Computed values

crystal  symmetry  case  functional  remark  relative surface-state contribution to the ballistic conductance (states with over 75% weight within 5 Å of the surface) [%]
tungsten  Im-3m, No. 229  freestanding 3.01-nm-thick (100)-oriented thin film, thickness 19 ML, temperature 300 K, current direction [001], resolved by atomic-sphere weights  r2SCAN  -  28
molybdenum phosphide  P-6m2, No. 187  freestanding 3.02-nm-thick (0001)-oriented thin film, 19 atomic layers thick, P-terminated top and bottom, current in the [11-20] direction at 300 K, site-projected within atomic spheres  r2SCAN  -  22
nickel monosilicide  Pnma, No. 62  freestanding 3-nm-thick (010)-oriented thin film, thickness 18 ML, temperature 300 K, current direction [100], resolved by atomic-sphere weights  r2SCAN  -  1
ruthenium aluminide  Pm-3m, No. 221  freestanding 2.95-nm-thick (110)-oriented thin film, 14-atomic-layer slab, ordered H adsorption on the top side at 7.9 × 10¹⁴ atoms/cm², conduction along [001] at 300 K, site-projected within atomic spheres  r2SCAN  a slightly lower magnetic state may exist  1
gold  Fm-3m, No. 225  freestanding 4.05-nm-thick (111)-oriented thin film, thickness 17 ML, temperature 300 K, current direction [10-1], resolved by atomic-sphere weights  r2SCAN  -  0.0